First-principles data

At the r2SCANh level, Ga2S2ClI (Pmm2) shows a calculated band gap of 1.45 eV.